Calculated properties

Task: estimate the DFT-r2SCAN result for CrWB8 (Pmn21).
Answer: longest B bond length in the first coordination shell 2.288 angstrom

Q: What does PET-OMat-S (machine-learned potential) give for Re₃Ru (Imm2) (-3.6% uniaxial strain along [001])?
A: The atomic volume is 14.5 Å³/atom.

Task: estimate the DFT-PBEsol result for Cd₃Hg₂Se₃Te₂ (R3m) (at 4 GPa).
Answer: D(E) averaged from about 0.2 eV below to about 0.2 eV above EF 0.368 states/eV per atom

Q: What does rVV10 give for Tl₄SSe (C2/m)?
A: The lowest zone-center optical phonon frequency (negative if imaginary) is 15.82 cm⁻¹.

Q: What does DFT-r2SCAN give for AuCoO2 (P63/mmc) (-1.5% uniaxial strain along [0001])?
A: The strain energy is 2.953 meV/atom and the uniaxial stress σ (positive in tension) is -5.802 GPa.

Task: estimate the DFT-r2SCAN result for Be4ZnSe5 (I-4m2).
Answer: hole effective mass (harmonic mean over directions) 0.411 mₑ

Task: estimate the SCAN result for MgHg₃S₃Te (P3m1).
Answer: computed E_gap 0.00 eV

Task: estimate the PET-OMAD-S (machine-learned potential) result for MgZn₂HgSe₄ (Ama2).
Answer: atomic volume 24.7 Å³/atom